Calculated properties

linear response in r²SCAN predicts that Sc₃SbS₂ (space group No. 15) has a total EPC strength of 0.54. linear response in r²SCAN gives intermetallic Mg₄In₅Ga (space group No. 2) a total EPC strength of 0.61. linear response in r²SCAN predicts that Sc₅As₄S (space group No. 71) has a total EPC strength of 0.16. linear response in r²SCAN predicts that intermetallic Ti₂Mo₃ (space group No. 166) (spin-orbit: if heavy) has a total EPC strength of 0.55. Measurements on Mo3Ge (Pm-3n) find an electron–phonon coupling constant of 0.46 (A15, by McMillan's formula, disordered sample, residual resistivity about 45 uohm cm, mu*=0.1). linear response in r²SCAN gives A15 Mo₃Ge a total EPC strength of 0.48. linear response in PBEsol gives scandium nickel arsenide (Sc₃Ni₄As₄) (space group No. 71) a total EPC strength of 0.21. linear response in r²SCAN predicts that LiSc3S4 (space group Cmmm) has a total EPC strength of 0.41. linear response in r²SCAN gives intermetallic HfZr₅Zn₄ (space group No. 99) a total EPC strength of 0.37. linear response in PBEsol gives Hf2Ti2C3 (space group R-3m) a total EPC strength of 0.24. linear response in r²SCAN predicts that palladium germanide (Pd₅Ge) (space group No. 12) has a total EPC strength of 0.211. linear response in r²SCAN predicts that zirconium indium nitride (Zr₂InN) (space group No. 194) has a total EPC strength of 0.41. linear response in PBEsol predicts that pyrite-type PdAs₂ has a total EPC strength of 0.11. linear response in r²SCAN predicts that Y₂SbSe (space group No. 59) has a total EPC strength of 0.39. linear response in r²SCAN predicts that Tb₂SeS (space group No. 160) has a total EPC strength of 0.11. linear response in r²SCAN predicts that Zr3GeN (space group Cmcm) has a total EPC strength of 0.37. linear response in r²SCAN predicts that Sc₅SbTe₄ (space group No. 166) has a total EPC strength of 0.29.